Simulation summary

Q: What does optB88-vdW//rev-vdW-DF2 give for the splitting of surface-bound Si₂H₆ into 2 surface-bound SiH₃ fragments on silicon-terminated CoSi₂(111) (remark: not checked against measurements; an adsorbed state has a lower form, perhaps behind a barrier)?
A: The ΔE_rxn (species adsorbed separately) is -1.32 eV.

Q: What does r²SCAN+rVV10//rev-vdW-DF2 give for loss of one F atom from adsorbed PF₂ to the surface, forming PF* and F*, on Si-terminated NiSi₂(111) (remark: not checked against measurements)?
A: The ΔE_rxn (species adsorbed separately) is -1.05 eV.

Q: What does optB88-vdW//r²SCAN+rVV10 give for the reaction N-H* + SiH2I2 → N-SiH2I* + HI on a-Si₃N₄ surface bearing 4.3 NH₂ groups and 4.3 NH groups per nm² (1.16 nm² surface unit cell) (remark: not checked against measurements; its edge-sharing tetrahedra may be unusually reactive; one patch of a glass that a learned potential made; the adsorbed by-product has given its proton to another atom; the slab has a lower form)?
A: The final-state energy with products adsorbed, relative to reactants at infinite separation is -1.52 eV and the desorption energy of the gaseous by-product is 1.15 eV.

Task: estimate the optB88-vdW//rev-vdW-DF2 result for CH₃C(C)CHC(C)CH* → CH₃C(C)CHC(C)C* + H* on Ru(0001) (remark: not checked against measurements).
Answer: ΔE_rxn (species adsorbed separately) 0.06 eV

Task: estimate the rev-vdW-DF2//r²SCAN+rVV10 result for the ligand transfer F* + NbCl5 → Cl* + NbFCl4, which hands Cl to a top Ga atom (originally bonded to 3 F and 2 O) on F-terminated β-Ga₂O₃(010) (11.6 F/nm²) (surface unit cell of 1.37 nm²) (remark: not checked against measurements; the ligand ends on another atom; the surface is metastable, as it has a lower form).
Answer: overall reaction energy, separated reactants to separated products -0.55 eV and product desorption energy 0.62 eV

Task: estimate the RPBE//r²SCAN+rVV10 result for the reaction HfCpCl3 → C5H4Cl3Hf* + H* (by C-H scission; HfCpCl3 = trichloro(cyclopentadienyl)hafnium) on bare Pt(111) surface (1.07 nm² surface unit cell) (remark: not checked against measurements; its electronic state is in doubt).
Answer: adsorbed-product state energy with respect to the isolated reactants (with annealing of the surface) 0.60 eV

Q: What does optB88-vdW//rev-vdW-DF2 give for CHNH₂* dissociation to NH₂* + CH* on NbSi₂(101̄2)-Si (remark: not checked against measurements; the surface itself rearranges)?
A: The ΔE_rxn (species adsorbed separately) is -1.33 eV.

Task: estimate the RPBE//r²SCAN+rVV10 result for the etch step (*Si)2(*SiF)SiF + F2(g) → (*Si)2SiF2 + *SiF2 (F2 breaking the Si-Si dimer bond) on (2×1)-reconstructed Si(100) carrying one F on every dimer atom (surface unit cell of 1.18 nm²) (remark: not checked against measurements).
Answer: energy change from the separated reactants to the product -7.25 eV

Q: What does rev-vdW-DF2 give for the conversion of adsorbed CHCCHC and adsorbed oxygen into adsorbed CCHCC and adsorbed OH on Co(0001) (remark: not checked against measurements)?
A: The ΔE_rxn (species adsorbed separately) is 0.68 eV.

Task: estimate the r²SCAN+rVV10//rev-vdW-DF2 result for the loss of one N(CH₃)₂ ligand from Al(N(CH₃)₂)2(Me-amd)* to give Al(N(CH₃)₂)(Me-amd)* + N(CH₃)₂* on IrAl(110) (Al/Ir-terminated) (Me-amd: N,N'-dimethylacetamidinate) (remark: this method puts whole depositions too far uphill).
Answer: ΔE_rxn (species adsorbed separately) -0.32 eV

Q: What does optB88-vdW//rev-vdW-DF2 give for the reaction SiClN(CH3)2* → N(CH3)2* + SiCl* on Si-terminated ZrSi2(021) (axes c < a < b) (remark: not checked against measurements)?
A: The ΔE_rxn (species adsorbed separately) is -0.72 eV.

Task: estimate the rev-vdW-DF2 result for scission of surface-bound CH₂CCHCCH₂ into surface-bound CH₂CCH and CH₂C on the Al/Sc termination of Al₃Sc(111) (remark: not checked against measurements).
Answer: ΔE_rxn (species adsorbed separately) 0.20 eV

Task: estimate the HSE06-D3(BJ)//r²SCAN+rVV10 result for the reaction [C2H5O]* + MoF6 → F* + [C2H5O]MoF5 at a full inhibitor layer of ethanol (bound by EtOH + OH* → C2H5O* + H2O; 5.4 per nm²), less one molecule per cell, on amorphous Al₂O₃ surface bearing 7.2 OH groups per nm² (1.11 nm² surface unit cell) (remark: not checked against measurements; one patch of a glass that a learned potential made; the slab has a lower form).
Answer: final-state energy with products adsorbed, relative to reactants at infinite separation -1.71 eV and overall reaction energy, separated reactants to separated products -0.82 eV

Q: What does optB88-vdW//r²SCAN+rVV10 give for the reaction HfCp(NMe2)3 → Hf(C5H5)(NMe2)2* + NMe2* (HfCp(NMe2)3 = (cyclopentadienyl)tris(dimethylamido)hafnium) on bare Mo(110) surface (1.12 nm² surface unit cell) (remark: not checked against measurements)?
A: The adsorbed-product state energy with respect to the isolated reactants (with annealing of the surface) is -3.28 eV.

Task: estimate the rev-vdW-DF2//r²SCAN+rVV10 result for the reaction O-H* + MoCl5 → O-MoCl4* + HCl at a full inhibitor layer of butylphosphonic acid (bound by BuPO3H2 + OH* → PC4H10O3* + H2O; 3.4 per nm²) on amorphous SiO2 with 4.1 OH per nm² (1.45 nm² cell) (remark: not checked against measurements; one patch of a glass that a learned potential made; the slab has a lower form).
Answer: overall reaction energy, separated reactants to separated products 0.78 eV

Q: What does rev-vdW-DF2 give for the dissociation of adsorbed TiNI into adsorbed TiN and I on N/Ti-terminated TiN(100) (remark: this method puts whole depositions too far uphill)?
A: The ΔE_rxn (species adsorbed separately) is 0.95 eV.